Simulation summary

TaGeSb in P4/nmm | DFT-PBEsol | density of states within about 0.2 eV of the Fermi level 0.310 states/eV per atom | shear modulus (Hill average) 89.19 GPa | Young's modulus (Hill average) 220.8 GPa | elastic constant C11 221.8 GPa | elastic constant C12 98.99 GPa | elastic constant C13 84.16 GPa
SrPd2GaSn in P4/nmm, (100) face, 4.6 Å thick | DFT-PBEsol | density of states within about 0.2 eV of the Fermi level 0.492 states/eV per atom
YScSb in P4/nmm | DFT-PBEsol | lowest optical phonon at the zone centre (negative if imaginary) 83.96 cm⁻¹
Pd in R-3m | DFT-HSE06 | calculated band gap 0.00 eV [measured: Pd (phase not stated): band gap 0 eV (a metal, no gap)]
Zr5Se4 in I4/m, (110) face, 21.9 Å thick | r2SCAN+SOC | work function 3.42 eV
In2Al2P3As in P3m1, (11-20) face, 10.1 Å thick | DFT-r2SCAN | ionization potential 5.64 eV
AcScTeO6 in P312, neutral O vacancy, 27-atom cell, from the pure elements | mBEEF (remark: doubtful: it includes the strain energy of another functional's geometry) | formation energy 3.60 eV
rhombohedral LaAlO3 in R-3c, W substituting for Al, 1 in 8 | DFT (LDA) | net spin moment of the cell 3.004 μB
AgPS in Pnma, (100) face, 5.9 Å thick | DFT-HSE06 | calculated band gap 0.64 eV
bixbyite In2O3 in Ia-3, Co substituting for In (site 1 of 2), 1 in 16 | DFT-PBEsol (remark: doubtful) | calculated widest gap near the Fermi level 0.703 eV [measured: undoped In2O3 (Ia-3): band gap 2.6 eV]
Pt8Sb in I4/mmm | r2SCAN+SOC (remark: doubtful: it includes the strain energy of another functional's geometry) | formation energy -0.06 eV per atom
La2RuPt3As4 in P-4m2, V_As^{×} defect (site 3 of 3), cell size N_atoms = 30 | DFT-r2SCAN | mean outward shift of the defect site's first shell of neighbours 0.095 Å | largest shift of a host atom 0.150 Å